{"compound": "Si vacancy near the SiO₂/SiC (4H) interface on the polar faces, structure model 3", "system": "3.2 Å into the 4H-SiC from interface 1, the Si face, (0001), of 4H-SiC against SiO2, at a site bonded to 4 C", "method": "HSE06", "remark": "one site in one model; the defect moves or rebonds away from this site; this method missed its lab check", "transition level above valence band of 4H-SiC (+2/+1) [eV]": 1.12, "transition level below conduction band of 4H-SiC (+2/+1) [eV]": 2.01, "transition level above valence band of amorphous SiO2 (+2/+1) [eV]": 3.60, "transition level below conduction band of amorphous SiO2 (+2/+1) [eV]": 3.87}
{"compound": "carbon substituted for silicon near the interface of Al₂O₃ with the (0001) face of 4H-SiC", "system": "0.6 Å into the 4H-SiC from interface 2, the C face, (000-1), of 4H-SiC against Al2O3, at a site bonded to 4 C", "method": "HISS", "remark": "one site in one model; includes a wider rearrangement of the stack; not converged with the cell's size; the same calculation in HSE06 missed its lab check", "transition level above valence band of 4H-SiC (-1/-2) [eV]": 3.00}